| formula | symmetry | method | remark | result |
|---|---|---|---|---|
| CdAt2 | R-3m | LDA | - | elastic constant C13 10.59 GPa; elastic constant C33 23.42 GPa; elastic constant C44 5.85 GPa; ν (Hill average) 0.298 |
| Fe4Co3 | I4/mmm | GGA-PBEsol | - | elastic constant C13 175.0 GPa; elastic constant C33 297.4 GPa; elastic constant C44 141.9 GPa; maximum local spin moment 2.733 μ_B; ν (Hill average) 0.300; longitudinal sound velocity vl (polycrystalline) 6.380 km s⁻¹ |
| TlTaF6 | R-3m | GGA-PBEsol | - | elastic constant C13 9.29 GPa; elastic constant C33 25.29 GPa; elastic constant C44 4.53 GPa; ν (Hill average) 0.332; longitudinal sound velocity vl (polycrystalline) 2.100 km s⁻¹; isotropic aggregate VS 1.052 km s⁻¹ |
| ZrInSeS | R3m | GGA-PBEsol | - | elastic constant C13 16.62 GPa; elastic constant C33 67.66 GPa; elastic constant C44 14.64 GPa; ν (Hill average) 0.268; longitudinal sound velocity vl (polycrystalline) 3.583 km s⁻¹; isotropic aggregate VS 2.017 km s⁻¹ |
| CdIn4P4Se | R3m | GGA-PBEsol | - | elastic constant C13 37.85 GPa; elastic constant C33 116.8 GPa; elastic constant C44 23.78 GPa; ν (Hill average) 0.307; longitudinal sound velocity vl (polycrystalline) 4.510 km s⁻¹; isotropic aggregate VS 2.380 km s⁻¹ |
| Ir2CoNi | I-4m2 | GGA-PBEsol | - | elastic constant C13 238.3 GPa; elastic constant C33 535.0 GPa; elastic constant C44 219.7 GPa; ν (Hill average) 0.274; longitudinal sound velocity vl (polycrystalline) 5.707 km s⁻¹; isotropic aggregate VS 3.185 km s⁻¹ |
| InSbSSe2 | P3m1 | rVV10 | - | elastic constant C13 20.13 GPa; elastic constant C33 48.07 GPa; elastic constant C44 8.70 GPa; ν (Hill average) 0.361 |
| TiCoNiZn | I-4m2 | GGA-PBEsol | - | elastic constant C13 171.1 GPa; elastic constant C33 232.8 GPa; elastic constant C44 119.0 GPa; ν (Hill average) 0.319; longitudinal sound velocity vl (polycrystalline) 6.062 km s⁻¹; isotropic aggregate VS 3.122 km s⁻¹ |
| Zn4SSe2Te | R3m | GGA-PBEsol | - | elastic constant C13 37.17 GPa; elastic constant C33 116.7 GPa; elastic constant C44 24.25 GPa; ν (Hill average) 0.304; longitudinal sound velocity vl (polycrystalline) 4.368 km s⁻¹; isotropic aggregate VS 2.319 km s⁻¹ |
| PdAuSnSb | P3m1 | GGA-PBEsol | - | elastic constant C13 74.79 GPa; elastic constant C33 188.1 GPa; elastic constant C44 33.65 GPa; ν (Hill average) 0.370; longitudinal sound velocity vl (polycrystalline) 3.711 km s⁻¹; isotropic aggregate VS 1.684 km s⁻¹ |
| CdAlSbSe | R3m | GGA-PBEsol | - | elastic constant C13 32.09 GPa; elastic constant C33 95.45 GPa; elastic constant C44 19.09 GPa; ν (Hill average) 0.312; longitudinal sound velocity vl (polycrystalline) 4.060 km s⁻¹; isotropic aggregate VS 2.123 km s⁻¹ |
| TaRh | P4/mmm | GGA-PBEsol | - | elastic constant C13 193.9 GPa; elastic constant C33 426.4 GPa; elastic constant C44 122.8 GPa; ν (Hill average) 0.340; longitudinal sound velocity vl (polycrystalline) 5.021 km s⁻¹; isotropic aggregate VS 2.472 km s⁻¹ |
| Co4Pt5Zn | P4/mmm | GGA-PBEsol | - | elastic constant C13 183.8 GPa; elastic constant C33 324.8 GPa; elastic constant C44 125.4 GPa; maximum local spin moment 1.920 μ_B; ν (Hill average) 0.302 |
| Mn4AlC2As | P-6m2 | GGA-PBEsol | - | elastic constant C13 145.8 GPa; elastic constant C33 335.6 GPa; elastic constant C44 108.4 GPa; maximum local spin moment 1.654 μ_B; ν (Hill average) 0.287; longitudinal sound velocity vl (polycrystalline) 7.072 km s⁻¹ |
| Fe4Co2SnSi | P-4m2 | GGA-PBEsol | - | elastic constant C13 190.9 GPa; elastic constant C33 259.3 GPa; elastic constant C44 140.0 GPa; maximum local spin moment 2.759 μ_B; ν (Hill average) 0.325 |
| BaSrF2 | R-3m | GGA-PBEsol | - | elastic constant C13 23.96 GPa; elastic constant C33 64.11 GPa; elastic constant C44 16.86 GPa; ν (Hill average) 0.312; longitudinal sound velocity vl (polycrystalline) 3.852 km s⁻¹; isotropic aggregate VS 2.015 km s⁻¹ |
| Rh2Pt | I4/mmm | GGA-PBEsol | - | elastic constant C13 216.5 GPa; elastic constant C33 437.3 GPa; elastic constant C44 170.9 GPa; ν (Hill average) 0.286; longitudinal sound velocity vl (polycrystalline) 5.558 km s⁻¹; isotropic aggregate VS 3.043 km s⁻¹ |
| Fe6Pt3PdNi2 | P4/mmm | GGA-PBEsol | - | elastic constant C13 160.3 GPa; elastic constant C33 322.8 GPa; elastic constant C44 131.7 GPa; maximum local spin moment 2.877 μ_B; ν (Hill average) 0.288 |
| In3Ga4P7 | R3m | GGA-PBEsol | - | elastic constant C13 40.01 GPa; elastic constant C33 153.8 GPa; elastic constant C44 36.36 GPa; ν (Hill average) 0.267; Vickers hardness predicted by an empirical model 6.236 GPa |
| CrMn2Ni5 | I4/mmm | GGA-PBEsol | doubtful | elastic constant C13 153.0 GPa; elastic constant C33 300.7 GPa; elastic constant C44 153.2 GPa; highest zone-center phonon frequency of the computed cell 313.8 cm-1; maximum local spin moment 2.825 μ_B; ν (Hill average) 0.271 |
| Hf5Mn4Ga | P4/mmm | GGA-PBEsol | - | elastic constant C13 112.3 GPa; elastic constant C33 239.3 GPa; elastic constant C44 53.28 GPa; maximum local spin moment 0.892 μ_B; ν (Hill average) 0.324; longitudinal sound velocity vl (polycrystalline) 4.429 km s⁻¹ |
| MnAlSi | P4/nmm | GGA-PBEsol | - | elastic constant C13 92.89 GPa; elastic constant C33 305.4 GPa; elastic constant C44 62.59 GPa; maximum local spin moment 1.591 μ_B; ν (Hill average) 0.298; longitudinal sound velocity vl (polycrystalline) 7.417 km s⁻¹ |
| LaYAuZn | P4mm | GGA-PBEsol | - | elastic constant C13 55.06 GPa; elastic constant C33 98.17 GPa; elastic constant C44 31.36 GPa; ν (Hill average) 0.321; longitudinal sound velocity vl (polycrystalline) 3.552 km s⁻¹; isotropic aggregate VS 1.823 km s⁻¹ |
| Pt5Ni4 | I4/mmm | GGA-PBEsol | - | elastic constant C13 210.2 GPa; elastic constant C33 311.5 GPa; elastic constant C44 127.5 GPa; maximum local spin moment 0.711 μ_B; ν (Hill average) 0.339; longitudinal sound velocity vl (polycrystalline) 4.702 km s⁻¹ |
| Li2SrSe2 | P-3m1 | SG4 | - | elastic constant C13 23.52 GPa; elastic constant C33 76.43 GPa; elastic constant C44 29.38 GPa; ν (Hill average) 0.220; longitudinal sound velocity vl (polycrystalline) 4.420 km s⁻¹; isotropic aggregate VS 2.649 km s⁻¹ |